r²SCAN on HSE06 geometries run on zinc oxide, Na substitutional on Zn neighboring a Li substitutional on Zn (NaZn–LiZn), charge -1, spin 1/2, about C1 symmetry, nucleus: Zn with 4 O at 1.95 to 1.99 Å, 1.99 Å from the atom with the most spin (remark: the isotropic part lacks core polarization) finished: isotropic ⁶⁷Zn hyperfine coupling a = -19.3 MHz, axial ⁶⁷Zn hyperfine coupling b (A∥ = a + 2b) = -2.35 MHz